Calculated properties

| Crystal | Case | Theory | Remark | Solution energy (against bulk Rh) [eV] | Solution energy (against a free Rh atom) [eV] |
|---|---|---|---|---|---|
| single interstitial Rh atom in a-CaMgSi2O6 | +2 charge state, Fermi level at the middle of the gap, averaged over supercells using the most stable site in each | r2SCAN+rVV10 on r2SCAN geometries | not checked against measurements; a learned potential made the glass | 2.96 | -2.83 |